DFT results

Q: What does DFT (PBEsol) give for a S-for-B substitution (S_B) in alpha-molybdenum diboride (sublattice concentration 1/16)?
A: The density of electronic states g(E) within roughly 0.4 eV on either side of the Fermi level is 0.344 states/eV per atom.

Q: What does r2SCAN+D3(BJ) give for CuAlSnO4 in Imma (remark: doubtful)?
A: The density of electronic states g(E) within roughly 0.4 eV on either side of the Fermi level is 0.176 states/eV per atom and the spin polarization near the Fermi level is -36.83 %.

Task: estimate the PW91 result for a Sn-for-Si substitution (Sn_Si) in FeB-type titanium monosilicide (sublattice concentration 1/16).
Answer: density of electronic states g(E) within roughly 0.4 eV on either side of the Fermi level 0.423 states/eV per atom

Q: What does DFT (PBEsol) give for a Zn-for-Ga substitution (Zn_Ga) in CdGa₂ in P3̄m1 (sublattice concentration 1/18) (remark: doubtful)?
A: The density of electronic states g(E) within roughly 0.4 eV on either side of the Fermi level is 0.345 states/eV per atom.

Task: estimate the DFT (PBEsol) result for HfZrTiN₃ in I4mm.
Answer: density of electronic states g(E) within roughly 0.4 eV on either side of the Fermi level 0.361 states/eV per atom

Q: What does PBE+D3 give for a neutral Si vacancy defect (Vac_Si) (next to 2 C) in CSi₃ in P4̄m2 (32-site supercell)?
A: The density of electronic states g(E) within roughly 0.4 eV on either side of the Fermi level is 0.199 states/eV per atom.

Task: estimate the r2SCAN meta-GGA result for MgIn₃ in I4/mmm.
Answer: density of electronic states g(E) within roughly 0.4 eV on either side of the Fermi level 0.419 states/eV per atom

Q: What does DFT (PBEsol) give for PtPdTe₄ in P2/m?
A: The density of electronic states g(E) within roughly 0.4 eV on either side of the Fermi level is 0.429 states/eV per atom.

Q: What does GFN1-xTB (tight binding) give for a neutral Se vacancy defect (Vac_Se) in TiSSe in P3̄m1 (24-site supercell) (remark: doubtful: it relaxed to a cell whose proportions differ from the given one's by over 8%)?
A: The density of electronic states g(E) within roughly 0.4 eV on either side of the Fermi level is 0.905 states/eV per atom.

Q: What does DFT (PBEsol) give for a Cl-for-C substitution (Cl_C) in Hf₃CN₂ in C2/m (sublattice concentration 1/5)?
A: The density of electronic states g(E) within roughly 0.4 eV on either side of the Fermi level is 0.285 states/eV per atom.

Task: estimate the r2SCAN+rVV10 result for a neutral Ba vacancy defect (Vac_Ba) in C15 Laves phase BaPd₂ (24-site supercell).
Answer: density of electronic states g(E) within roughly 0.4 eV on either side of the Fermi level 0.305 states/eV per atom

Task: estimate the DFT-LDA result for a P-for-S substitution (P_S) in a sheet of Nb₂CS₂ (7.14% P substitution).
Answer: density of electronic states g(E) within roughly 0.4 eV on either side of the Fermi level 0.294 states/eV per atom

Q: What does DFT-LDA give for Pb substituting for Ti (site 2 of 2) in CaTi2S4 in P2/m (25% Pb)?
A: The density of electronic states g(E) within roughly 0.4 eV on either side of the Fermi level is 0.422 states/eV per atom.

Q: What does r2SCAN meta-GGA give for a Bi-for-Sn substitution (Bi_Sn) (next to 4 Sn) in SiSn in R3m (sublattice concentration 1/16)?
A: The density of electronic states g(E) within roughly 0.4 eV on either side of the Fermi level is 0.162 states/eV per atom.

Q: What does DFT (PBEsol) give for a neutral N vacancy defect (Vac_N) (next to 3 Nb and 3 Ta) in ZrTa₂Nb₃N₆ in Cm (36-site supercell)?
A: The density of electronic states g(E) within roughly 0.4 eV on either side of the Fermi level is 0.319 states/eV per atom.

Q: What does rSCAN give for a Zn-for-Al substitution (Zn_Al) (site 2 of 3) in D023 zirconium trialuminide (16.7% Zn substitution)?
A: The density of electronic states g(E) within roughly 0.4 eV on either side of the Fermi level is 0.284 states/eV per atom.